Calculated properties

## FeGeO<sub>3</sub> in Cmcm, #63
DFT-PBEsol results
density of states within about 0.2 eV of the Fermi level: 0.471 states/eV per atom
spin polarisation near the Fermi level: -98.84 %
largest spin moment on one atom: 3.558 μB

## AgPS<sub>2</sub> in P4mm, #99
PBEsol+D3 results
volume: 18 Å³ per atom